Calculated properties

| Formula | Case | Theory | Remark | Result |
|---|---|---|---|---|
| neutral Au atom interacting with a neutral Pb atom in vacuum | ΔE = E_pair − ΣE_atom, lowest electronic state identified | scalar-relativistic MP2 | not checked against measurements | interaction potential at an internuclear distance of 0.45 Å 8373.0 eV; interaction potential at an internuclear distance of 0.9 Å 639.8 eV; interaction potential at an internuclear distance of 1 Å 403.8 eV; interaction potential at an internuclear distance of 1.1 Å 259.5 eV |
| an isolated pair of neutral Mg and Hf atoms | lowest electronic state found, relative to the separate atoms | scalar-relativistic ωB97M-V | not checked against measurements | interaction potential at an internuclear distance of 0.25 Å 8234.1 eV; interaction potential at an internuclear distance of 0.3 Å 5237.8 eV; interaction potential at an internuclear distance of 0.35 Å 3474.9 eV; interaction potential at an internuclear distance of 0.4 Å 2405.6 eV; interaction potential at an internuclear distance of 0.45 Å 1718.5 eV; interaction potential at an internuclear distance of 0.5 Å 1249.7 eV |
| neutral Be atom interacting with a neutral Au atom in vacuum | ΔE = E_pair − ΣE_atom, lowest electronic state identified | scalar-relativistic CCSD(T) | not checked against measurements | interaction potential at an internuclear distance of 1 Å 41.28 eV; interaction potential at an internuclear distance of 1.1 Å 25.30 eV; interaction potential at an internuclear distance of 1.2 Å 15.30 eV; interaction potential at an internuclear distance of 1.3 Å 8.905 eV; interaction potential at an internuclear distance of 1.4 Å 4.741 eV; interaction potential at an internuclear distance of 1.5 Å 2.022 eV |
| an isolated pair of neutral Co and Xe atoms | lowest electronic state found, relative to the separate atoms | scalar-relativistic MP2 | not checked against measurements; less sure, as one determinant describes the pair poorly | interaction potential at an internuclear distance of 1.2 Å 64.68 eV; interaction potential at an internuclear distance of 2 Å 1.452 eV; interaction potential at an internuclear distance of 2.4 Å 0.346 eV; interaction potential at an internuclear distance of 2.6 Å 0.165 eV |
| neutral V atom interacting with a neutral Pb atom in vacuum | ΔE = E_pair − ΣE_atom, lowest electronic state identified | scalar-relativistic LDA | not checked against measurements; lacks spin-orbit coupling, which matters here | interaction potential at an internuclear distance of 1.6 Å 13.96 eV; interaction potential at an internuclear distance of 1.8 Å 4.666 eV; interaction potential at an internuclear distance of 2 Å 0.319 eV; interaction potential at an internuclear distance of 2.2 Å -1.443 eV; interaction potential at an internuclear distance of 2.4 Å -2.445 eV |
| homonuclear pair of neutral tantalum atoms in isolation | ΔE = E_pair − ΣE_atom, lowest electronic state identified | scalar-relativistic PBE0 | not checked against measurements; lacks spin-orbit coupling, which matters here | interaction potential at an internuclear distance of 1.1 Å 151.8 eV; interaction potential at an internuclear distance of 1.2 Å 90.66 eV; interaction potential at an internuclear distance of 1.3 Å 53.51 eV; interaction potential at an internuclear distance of 1.4 Å 30.67 eV; interaction potential at an internuclear distance of 1.5 Å 16.74 eV; interaction potential at an internuclear distance of 1.6 Å 8.226 eV |
| neutral Li atom interacting with a neutral Hf atom in vacuum | ΔE = E_pair − ΣE_atom, lowest electronic state identified | scalar-relativistic PBE0 | not checked against measurements | interaction potential at an internuclear distance of 0.4 Å 679.5 eV; interaction potential at an internuclear distance of 0.45 Å 487.7 eV; interaction potential at an internuclear distance of 0.5 Å 356.6 eV; interaction potential at an internuclear distance of 0.6 Å 201.6 eV |
| neutral He atom interacting with a neutral Cd atom in vacuum | ΔE = E_pair − ΣE_atom, lowest electronic state identified | scalar-relativistic Hartree-Fock | not checked against measurements | interaction potential at an internuclear distance of 0.07 Å 11192.4 eV; interaction potential at an internuclear distance of 0.1 Å 6494.4 eV; interaction potential at an internuclear distance of 0.125 Å 4480.0 eV; interaction potential at an internuclear distance of 0.15 Å 3254.6 eV; interaction potential at an internuclear distance of 0.2 Å 1927.5 eV; interaction potential at an internuclear distance of 0.25 Å 1254.3 eV |
| neutral Pd atom interacting with a neutral Pt atom in vacuum | ΔE = E_pair − ΣE_atom, lowest electronic state identified | scalar-relativistic LDA | not checked against measurements; lacks spin-orbit coupling, which matters here | interaction potential at an internuclear distance of 1.8 Å 2.107 eV; interaction potential at an internuclear distance of 2 Å -2.035 eV; interaction potential at an internuclear distance of 2.2 Å -3.252 eV |
| homonuclear pair of neutral silicon atoms in isolation | ΔE = E_pair − ΣE_atom, lowest electronic state identified | scalar-relativistic LDA | not checked against measurements | interaction potential at an internuclear distance of 0.125 Å 10012.7 eV; interaction potential at an internuclear distance of 0.15 Å 7362.3 eV; interaction potential at an internuclear distance of 0.2 Å 4307.7 eV; interaction potential at an internuclear distance of 0.25 Å 2704.7 eV; interaction potential at an internuclear distance of 0.3 Å 1805.4 eV; interaction potential at an internuclear distance of 0.35 Å 1275.4 eV |
| neutral Ga atom interacting with a neutral Sr atom in vacuum | ΔE = E_pair − ΣE_atom, lowest electronic state identified | scalar-relativistic LDA | not checked against measurements | interaction potential at an internuclear distance of 1.2 Å 60.62 eV; interaction potential at an internuclear distance of 1.3 Å 41.00 eV; interaction potential at an internuclear distance of 1.4 Å 27.98 eV; interaction potential at an internuclear distance of 1.5 Å 19.30 eV; interaction potential at an internuclear distance of 1.6 Å 13.46 eV; interaction potential at an internuclear distance of 1.8 Å 6.617 eV |
| neutral Ba atom interacting with a neutral Pt atom in vacuum | ΔE = E_pair − ΣE_atom, lowest electronic state identified | scalar-relativistic LDA | not checked against measurements | interaction potential at an internuclear distance of 0.4 Å 9064.8 eV; interaction potential at an internuclear distance of 0.45 Å 6330.5 eV; interaction potential at an internuclear distance of 0.5 Å 4573.9 eV; interaction potential at an internuclear distance of 0.6 Å 2533.7 eV; interaction potential at an internuclear distance of 0.7 Å 1455.0 eV; interaction potential at an internuclear distance of 0.8 Å 872.1 eV |
| an isolated pair of neutral N and Re atoms | lowest electronic state found, relative to the separate atoms | scalar-relativistic r²SCAN | not checked against measurements | interaction potential at an internuclear distance of 0.5 Å 781.5 eV; interaction potential at an internuclear distance of 0.6 Å 429.2 eV; interaction potential at an internuclear distance of 0.7 Å 240.0 eV |
| neutral Y atom interacting with a neutral I atom in vacuum | ΔE = E_pair − ΣE_atom, lowest electronic state identified | scalar-relativistic CCSD(T) | not checked against measurements; less sure, as one determinant describes the pair poorly | interaction potential at an internuclear distance of 1.3 Å 87.92 eV; interaction potential at an internuclear distance of 1.4 Å 61.77 eV |
| neutral Kr atom interacting with a neutral Sr atom in vacuum | ΔE = E_pair − ΣE_atom, lowest electronic state identified | scalar-relativistic LDA | not checked against measurements | interaction potential at an internuclear distance of 0.3 Å 8678.3 eV; interaction potential at an internuclear distance of 0.35 Å 5847.9 eV; interaction potential at an internuclear distance of 0.4 Å 4051.0 eV; interaction potential at an internuclear distance of 0.45 Å 2927.9 eV; interaction potential at an internuclear distance of 0.5 Å 2180.6 eV; interaction potential at an internuclear distance of 0.6 Å 1171.2 eV |
| neutral Mg atom interacting with a neutral Au atom in vacuum | ΔE = E_pair − ΣE_atom, lowest electronic state identified | scalar-relativistic MP2 | not checked against measurements | interaction potential at an internuclear distance of 0.6 Å 784.6 eV; interaction potential at an internuclear distance of 0.7 Å 464.6 eV; interaction potential at an internuclear distance of 0.8 Å 288.0 eV; interaction potential at an internuclear distance of 0.9 Å 183.7 eV; interaction potential at an internuclear distance of 1 Å 119.2 eV; interaction potential at an internuclear distance of 1.1 Å 77.13 eV |